Calculated properties

| formula | symmetry | case | functional | remark | result |
|---|---|---|---|---|---|
| the gas-phase dissociative ionization e⁻ + Ru(Me-amd)2(CO) → Ru(Me-amd)2⁺ + CO + 2 e⁻ | - | Me-amd: N,N'-dimethylacetamidinato | r2SCAN-D4//ωB97X-D3(BJ) | not checked against measurements; a ground state's spin is unsure | 0 K thermochemical limit for the reaction 8.08 eV |
| amorphous HfO2 with 6.7 OH per nm² | - | reaction O-[C3H7Cl2Si]* + Hf(NMe2)4 → O-Hf(NMe2)3* + [C3H7Cl2Si]NMe2* (Hf(NMe2)4 = tetrakis(dimethylamido)hafnium) at a full inhibitor layer of trichloro(propyl)silane (bound by Si(nPr)Cl3 + H* → SiC3H7Cl2* + HCl; 2.5 per nm²), 1.19 nm² cell | HSE06-D3(BJ)//r2SCAN+rVV10 | not checked against measurements; one patch of a glass that a learned potential made | ΔETS (vs. separated reactants) 1.95 eV; activation energy from the adsorbed state 2.89 eV |
| iridium | Fm-3m | mode I cleavage on (310), interlayer spacing 0.61 Å at the cleavage plane | DFT-r2SCAN | - | number of broken bonds per unit area 59.9 per nm²; elastic stiffness C′_33 (x′_3 along the plane normal) 665 GPa |
| HfPRu | P-62m | (10-11)-oriented single crystal, current in the (10-11) plane at 90° to [-12-10], completely diffuse boundary scattering at the surfaces | PBEsol + a Boltzmann size-effect model | not checked against measurements; its bulk resistivity comes from a calculation that missed its lab check; the lattice has imaginary phonons at 295 K in one or more functionals; the mean free path is too short for Boltzmann transport to be reliable | 295 K resistivity of a square nanowire, 5 nm × 5 nm cross-section 368 uOhm cm; 295 K resistivity of a square nanowire, 10 nm × 10 nm cross-section 340 uOhm cm; 295 K resistivity of a square nanowire, 20 nm × 20 nm cross-section 327 uOhm cm |
| the gas-phase dissociative electron attachment e⁻ + GaMe2(PH3) → GaMe2⁻ + PH3 | - | - | CCSD(T)//ωB97X-D3(BJ) | not checked against measurements | 0 K thermochemical limit for the reaction -0.77 eV |
| gaseous GaCl2(OH2) | - | name: aquadichlorogallium | ωB97M-V without VV10//ωB97X-D3(BJ) | - | total dipole moment 3.22 D |
| an isolated pair of neutral B and Tl atoms | - | lowest electronic state found, classical scattering by the repulsive part of the potential, by centre-of-mass energy | scalar-relativistic ωB97M-V | not checked against measurements | transport cross section at 100 eV 2.81 Å²; transport cross section at 300 eV 1.63 Å²; transport cross section at 1000 eV 0.787 Å²; transport cross section at 3000 eV 0.354 Å² |
| antipolar Pbca polymorph of Hf0.5Zr0.5O2 co-substituted with aluminum (6.25% of metal sites) and scandium (6.25% of metal sites) and compensated by oxygen vacancies (3.12% of oxygen sites) | - | stress-free, Hf14Zr14Al2Sc2O62 SQS supercell, one configuration | DFT-PBEsol | not checked against measurements; a more distorted form of the stress-free polar phase is lower | energy relative to the polar orthorhombic Pca2_1 phase -11.5 meV per formula unit |
| cubic BAs | F-43m | Ge on B's site, in the growth that favours it most, with chemical potentials relative to the elements of -0.18 eV for Ge and -0.24 eV for B | r2SCAN with HSE06 band edges + a hydrogenic model with r2SCAN's band mass | not checked against measurements | defect formation energy of the 0 charge state for EF at the valence band edge 2.94 eV |
| gas-phase dissociative ionization e⁻ + BH3(OMe2) → BH3⁺ + Me2O + 2 e⁻ | - | - | ωB97M-V//ωB97X-D3(BJ) | not checked against measurements | 0 K thermochemical limit for the reaction 12.65 eV |
| first intermediate in the aqueous cleavage of the Si-O bond of SiH2(OSiH3)-OSiH3 (a cluster model of hydrogen silsesquioxane) by water | - | 3 further explicit waters, in pure water, associative path; at this point: adduct | ωB97M-V/SMD//B3LYP-D4 | - | Wiberg index of the scissile Si–O bond to the leaving group 0.61; q_IAO(central Si) 1.35 e; intrinsic atomic orbital (IAO) charge of the departing oxygen -1.03 e |
| erbium-doped HfO2 in the polar Pca2_1 phase, Er on 6.25% of cation sites with compensating V_O on 1.56% of O sites | - | (111)-oriented film at -2% biaxial strain, single Hf30Er2O63 special quasirandom structure | r2SCAN+rVV10 | - | average Z*_Born(Er) 3.92 e; average Z*_Born(Hf) 5.17 e; average Z*_Born(O) -2.59 e |
| dried amorphous SiO2 substrate with exposed, strained silicon sites and 1.4 × 10¹⁴ free OH groups per cm² | - | C atom (bonded to 2 O and C) of intact adsorbed tBuCOOH, θ = 0.69 nm⁻² | r2SCAN+rVV10 | one small patch, and a learned potential made the glass; the surface is metastable, as it has a lower form; at best metastable, as a reacted form is lower | minimum C–O bond length 1.27 Å; longest C–O bond length 1.28 Å; d_C-C 1.50 Å; height along the surface normal, measured from the adsorbate-free slab's topmost heavy atom 0.4 Å |
| bimolecular gas-phase exchange WCl6 + AlH3 → WHCl5 + AlH2Cl | - | - | transition-state theory with Eckart tunneling on PBE0-D3(BJ)//ωB97X-D3(BJ) | not checked against measurements; part of the path wasn't followed, so the barrier may be higher | log₁₀ of the rate coefficient in cm³ molecule⁻¹ s⁻¹ at 100 °C in the high-pressure limit -14.2; log₁₀ of the rate coefficient in cm³ molecule⁻¹ s⁻¹ at 200 °C in the high-pressure limit -13.8; log₁₀ of the rate coefficient in cm³ molecule⁻¹ s⁻¹ at 300 °C in the high-pressure limit -13.5; log₁₀ of the rate coefficient in cm³ molecule⁻¹ s⁻¹ at 400 °C in the high-pressure limit -13.3 |
| loss of one H atom from adsorbed HCOOH to the Rh(111) surface, leaving COOH* and H*, at a CH2CHCH2 precoverage of 3.0 per nm² | - | surface cell area 1.01 nm² | RPBE//rev-vdW-DF2 | the reactant is unbound in this method, so this means little | activation energy from the adsorbed reactant 0.45 eV |
| LaRu4Sb12 | Im-3 | r2SCAN structure | DFT-PBEsol | - | mean Fermi velocity vF 2.65 ×10⁵ m/s |
| N2 adsorbed on hydroxylated α-Al2O3(0001), with 15.3 bridging OH per nm² | - | coverage 0.73 per nm², intact | rev-vdW-DF2//r2SCAN+rVV10 | not checked against measurements | adsorption energy, defined as E(adsorbate/surface) − E(surface) − E(free adsorbate) -0.13 eV |
| amorphous In-Ga-Zn oxide (In:Ga:Zn = 4:2:3) | - | O atom (bonded to 3 In and 1 Ga; 2.77 Å from the defect) at interstitial H (charge -1; as H on metal; nearest metals Zn at 1.6 Å, In at 2.1 Å, In at 2.9 Å, In at 3.0 Å and In at 3.1 Å) | DFT-r2SCAN | not checked against measurements; a learned potential made the glass; usually not the lowest form at this charge; without the cell's charged background, about 0.2 eV higher per unit of positive charge; with the core hole its sign may differ | initial-state O 1s binding energy relative to the average for oxygen in the defect-free film -0.05 eV; initial-state O 1s core-level shift (CLS) from the same atom's binding energy in the pristine structure -0.17 eV |
| amorphous In-Zn oxide (In:Zn = 1:2) | - | In atom (neighbours O at 2.14, 2.17, 2.19, 2.24, 2.25 and 2.36 Å; nearest metal In at 3.13 Å; 2.77 Å from the defect) at interstitial H (charge +1; as a hydroxyl; nearest metals Zn at 2.3 Å, Zn at 2.4 Å, In at 2.4 Å, Zn at 2.4 Å and In at 2.8 Å) | r2SCAN ΔSCF | not checked against measurements; a learned potential made the glass; without the cell's charged background, about 0.2 eV higher per unit of positive charge | In 3d binding energy relative to the average for indium in the defect-free film 0.33 eV |
| p(2×2) asymmetric-dimer reconstruction of clean Si(100) | - | N atom (bonded to 2 C and Si, and to Si of the surface) of intact adsorbed SiH3(NMe2), θ = 0.85 nm⁻² | r2SCAN ΔSCF on r2SCAN+rVV10 geometries | its lab check passed, but had no case like this; at best metastable, as a reacted form is lower | N 1s XPS binding energy referred to the vacuum level of the surface before adsorption and calibrated to a single measured peak 405.13 eV |
| amorphous GaZnO_x (Ga/Zn = 1/2) | - | H atom (neighbours Ga at 1.68 Å (which has 4 O), Zn at 1.71 Å (3 O); nearest O at 2.45 and 2.68 Å) at an O vacancy holding one H (charge +1; as H on metal; the missing O was bonded to 1 Ga and 3 Zn; nearest metals Ga at 1.8 Å, Zn at 1.9 Å, Zn at 2.4 Å, Zn at 3.0 Å and Zn at 3.2 Å) | LAK on r2SCAN geometries | such values missed their lab check, which had only other elements; a learned potential made the glass | electric quadrupole coupling constant C_Q of the ²H nucleus 0.077 MHz; η (EFG) 0.25 |
| amorphous InGaZnO4 (cooled at 3 K/ps) | - | Ga atom (with a share of the trapped electrons; neighbours O at 1.88, 1.89 and 1.92 Å; nearest metal Ga at 2.60 Å; 1.68 Å from the defect) at an O vacancy holding one H (charge -1; as H on metal; the missing O was bonded to 1 In, 1 Ga and 2 Zn; nearest metals Ga at 1.2 Å, Ga at 1.7 Å, Ga at 2.8 Å, Zn at 3.0 Å and In at 3.3 Å) | r2SCAN ΔSCF | not checked against measurements; a learned potential made the glass; it may ionize in a larger cell; metals trap two of the electrons, and in HSE06 such forms are almost never as stable as charge +1; without the cell's charged background, about 0.2 eV higher per unit of positive charge | Ga 2p binding energy relative to the average for gallium in the defect-free film -0.95 eV |
| gas-phase reaction InH3(AsH3) → InH3 + AsH3 | - | - | a collision-limit estimate on r2SCAN-D4//PBE0-D3(BJ) | not checked against measurements | log10 of an upper bound on the high-pressure rate constant in s⁻¹ at 200 °C 11.9; log10 of an upper bound on the high-pressure rate constant in s⁻¹ at 300 °C 12.5; log10 of an upper bound on the high-pressure rate constant in s⁻¹ at 400 °C 12.9 |
| CSi3Y5 | P63/mcm | structure optimized with r2SCAN | r2SCAN + Boltzmann transport with a constant mean free path | not checked against measurements | relative resistivity change in a transverse magnetic field (orbital effect, averaged over three axes, B times mean free path of 100 T nm) 2.8 %; relative resistivity change in a transverse magnetic field (orbital effect, averaged over three axes, B times mean free path of 1000 T nm) 60 %; three-axis-averaged longitudinal orbital magnetoresistance at Bλ = 100 T·nm 1.4 %; three-axis-averaged longitudinal orbital magnetoresistance at Bλ = 1000 T·nm 23 % |